{"compound": "O8 Pd6 Sc1", "space_group": "Fm-3m", "method": "DFT-r2SCAN", "bulk resistivity at room temperature [uOhm cm]": 73}